With rev-vdW-DF2, we obtain for the reaction Ru(EtCp)(dmpd)* → Ru(CH3C(CH)CHC(CH2)CH3)(EtCp)* + H* on Ru(10-15) precovered with 5.9 NH per nm² (1.69 nm² cell, dmpd: 2,4-dimethylpentadienyl) (remark: this method missed its lab check on clean surfaces' barriers; the layer rearranges into a higher form than its reference, and a lower one may exist; the search may have missed a lower arrangement of the layer) an activation barrier from the adsorbed reactant of 0.18 eV, an energy of the transition state relative to the gas-phase reactant of -1.86 eV and an energy of the transition state less that on the clean surface, both relative to the gas of 1.94 eV.

With RPBE//rev-vdW-DF2, we obtain for the reaction MoO2(acac)2* → MoO2(CH3C(O)CHC(CH2)O)(acac)* + H* on Mo(321) precovered with 7.8 H per nm² (1.67 nm² cell, acac: acetylacetonate) (remark: the barrier may be far too high, as the path may not begin at the reactant's lowest pose; further bonds break past the saddle) an activation barrier from the adsorbed reactant of 0.92 eV and an energy of the transition state relative to the gas-phase reactant of -1.47 eV.